With PBEsol, we obtain for trigonal tantalum vanadium niobium carbide (Ta2VNbC2) (P3m1) a resistivity times mean free path, ρλ (in the basal plane) of 30.61 10⁻¹⁶ Ω m², a resistivity times mean free path, ρλ (along c) of 32.95 10⁻¹⁶ Ω m², a Poisson's ratio (Hill average) of 0.289, a longitudinal speed of sound in a polycrystal of 6.049 km/s, a transverse speed of sound in a polycrystal of 3.293 km/s and an elastic Debye temperature of 465.6 K.
With r2SCAN, we obtain for hexagonal yttrium diboride (P6/mmm) (in the unit cell of LuB2) a resistivity times mean free path, ρλ (in the basal plane) of 10.71 10⁻¹⁶ Ω m² and a resistivity times mean free path, ρλ (along c) of 15.35 10⁻¹⁶ Ω m².
With r2SCAN, we obtain for hexagonal Y-Ga compound YGa2 (P6/mmm) a resistivity times mean free path, ρλ (in the basal plane) of 14.36 10⁻¹⁶ Ω m² and a resistivity times mean free path, ρλ (along c) of 18.65 10⁻¹⁶ Ω m².
Calculations on hexagonal Nb-Pt compound NbPt (P63/mmc) (in the unit cell of NbCu) with PBEsol yield a resistivity times mean free path, ρλ (in the basal plane) of 8.330 10⁻¹⁶ Ω m² and a resistivity times mean free path, ρλ (along c) of 7.660 10⁻¹⁶ Ω m².
Calculations on B2 MgAu (Pm-3m) (-2.4% uniaxial strain along [001], other dimensions held) with PBEsol yield a resistivity times mean free path, ρλ (in the basal plane) of 8.575 10⁻¹⁶ Ω m², a resistivity times mean free path, ρλ (along c) of 8.665 10⁻¹⁶ Ω m², an energy relative to the unstrained cell of 2.457 meV/atom and a uniaxial stress, positive in tension of -2.379 GPa.
With r2SCAN, we obtain for kotulskite (PdTe) (P63/mmc) (at 3 GPa) a resistivity times mean free path, ρλ (in the basal plane) of 12.76 10⁻¹⁶ Ω m² and a resistivity times mean free path, ρλ (along c) of 7.108 10⁻¹⁶ Ω m².
Calculations on hexagonal aluminum carbide (AlC2) (P6/mmm) (in the unit cell of AlB2) with PBEsol yield a resistivity times mean free path, ρλ (in the basal plane) of 3.106 10⁻¹⁶ Ω m² and a resistivity times mean free path, ρλ (along c) of 7.121 10⁻¹⁶ Ω m².
Calculations on dhcp elemental silver with r2SCAN yield a resistivity times mean free path, ρλ (in the basal plane) of 8.412 10⁻¹⁶ Ω m² and a resistivity times mean free path, ρλ (along c) of 8.851 10⁻¹⁶ Ω m².